Computed values

Al3InGa6P10 [P1] was studied in optB88-vdW, where its directionally averaged hole effective mass (harmonic mean) equals 0.244 m₀.

Ge2OF4 [Cc] was studied in DD-r²SCANH, where its calculated widest band gap in the vicinity of the Fermi level equals 7.491 eV and its calculated ε(lowest unoccupied) − ε(highest occupied) equals 7.491 eV.

Within r2SCAN, a neutral In vacancy (V_In) (next to 1 Hg and 5 Te) in In4HgTe3 [P2/c] (32-atom host supercell) is found to have an average outward displacement of the defect's nearest neighbors of 0.029 Å and a maximum change in position of a host atom of 0.210 Å.

A substitutional Sb impurity (Sb_W) in bcc W (1 of 32 replaced) was studied in r2SCAN, where its density of states within about 0.4 eV of the Fermi energy equals 0.444 states/eV per atom.